According to MS-PBEl, TiCuB in P3̄m1, #164 (+3% (0001) biaxial strain, out-of-plane dimension fixed) has a calculated band gap of 0.00 eV.

According to GGA-PBEsol, L12 TiCo₃ has a density of 8.315 g/cm³.

At the HSE level, Sr₃ZnO₄ in Amm2, #38 (lattice fixed to that of Ba₃ZnO₄) shows a calculated smallest direct gap of 2.996 eV and a median energy of the optical transitions of 8.827 eV.

According to r²SCAN, DyCu2Si2 in I4/mmm (remark: doubtful: it includes the strain energy of another functional's geometry) has an energy of formation of -0.61 eV per atom.